| Formula | Case | Method | Remark | Isotropic component of the aluminum-27 hyperfine interaction [MHz] | ²⁷Al dipolar hyperfine coupling b (A_∥ = a_iso + 2b) [MHz] |
|---|---|---|---|---|---|
| α-Al₂O₃ | (Oᵢ + Y_Al) complex, charge -1, spin 1/2, about C1 symmetry, nucleus: Al with 7 O at 1.85 to 2.13 Å, 2.0 Å from the atom with the most spin | DFT-HSE06 | this charge is never the stable one; the isotropic part lacks core polarization | -28.2 | -0.83 |
| AlN | point defect Sn_Al, charge 0, spin 1/2, about Cs symmetry, nucleus: Al with 4 N at 1.88 to 1.89 Å, 3.06 Å from the atom with the most spin, mean of 2 alike | DD-PBE0 on HSE06 geometries | this charge is never the stable one; the isotropic part lacks core polarization | -8.02 | 0.27 |